DFT results

When Mg4ZnSe5 (R3m) (on the lattice of Mg4ZnS5) is calculated with HSE06, the calculated energy band gap is 3.62 eV.

When orthorhombic Al1 N2 Sc1 (Pmn21, No. 31) is calculated with r2SCAN, the calculated energy band gap is 3.04 eV.

We ran HSE06 on tetragonal In1 Rh2 Si1 (P4/mmm, No. 123) and found that its calculated energy band gap is 0.00 eV.

We ran DSH on rhombohedral Ba2 Se1 Te1 (R-3m, No. 166) and found that its calculated energy band gap is 2.98 eV.

When rhombohedral Fe1 La2 O6 Zn1 (R-3, No. 148) (P = 10 GPa) is calculated with r2SCAN, the calculated energy band gap is 0.00 eV.

We ran DSH on SrBiAsO6 (P312) (+2.4% biaxial strain in the (0001) plane) and found that its calculated energy band gap is 4.26 eV.

When InBi (P4/nmm) is calculated with HSE12s, the calculated energy band gap is 0.00 eV.

When tetragonal Ba6 Ga1 In1 O10 (I-42m, No. 121) ((001)-plane biaxial strain: +1.5%) is calculated with PBEsol, the calculated energy band gap is 0.00 eV.

When unstrained MoTe2 (2H, P63/mmc) is measured, the band gap is 1.0 eV (bulk, indirect). We ran vdW-DF-cx on 2H-MoTe2 (P63/mmc) (+2% uniaxial strain along [0001]) and found that its calculated energy band gap is 0.86 eV.

When Mg2OS (Pmmn) (at 2 GPa) is calculated with ωB97X, the calculated energy band gap is 9.43 eV.

When monoclinic Al1 Ga1 N2 (Cm, No. 8) is calculated with SCAN0, the calculated energy band gap is 5.25 eV.

We ran LDA+SOC on cubic Ag1 At1 (F-43m, No. 216) and found that its calculated energy band gap is 0.00 eV.

When triclinic I2 Li1 (P-1, No. 2) is calculated with r²SCAN50, the calculated energy band gap is 4.16 eV.

We ran HISS on CuYSn (P63mc) and found that its calculated energy band gap is 0.00 eV.

We ran HSE06 on tetragonal Ag1 Cu2 S4 Sb1 (I-42m, No. 121) and found that its calculated energy band gap is 0.57 eV.

When rhombohedral Ga5 P4 Sb1 (R3m, No. 160) (P = 1.5 GPa) is calculated with evGW0@r²SCAN (remark: doubtful), the calculated energy band gap is 0.98 eV.

We ran PBE0 on CaClI (C2/m) (at 1.5 GPa) and found that its calculated energy band gap is 6.14 eV.

We ran PBEsol+DMFT on tetragonal Ge1 Ir1 Pd1 (P4/nmm, No. 129) and found that its calculated energy band gap is 0.00 eV.

We ran HSE12s on cubic Nb1 Ti1 V4 (F-43m, No. 216) and found that its calculated energy band gap is 0.00 eV.

When CoNi3F4Br4 (Cm) is calculated with r²SCAN+rVV10 (remark: not the ground state), the calculated energy band gap is 1.70 eV.

When Al6P3SbAs2 (Cm) is calculated with HSE06, the calculated energy band gap is 1.77 eV.

When CsNaC2 (Pmmn) is calculated with HSE06, the calculated energy band gap is 4.68 eV.

When tetragonal Cr1 Ir1 Ta2 (P4/mmm, No. 123) (P = 4 GPa) is calculated with HSE06, the calculated energy band gap is 0.00 eV.

We ran GW (G0W0 from r²SCAN) on cubic Ag1 Ba1 Bi1 Sr1 (F-43m, No. 216) ((111)-plane biaxial strain: +4.5%) and found that its calculated energy band gap is 0.42 eV.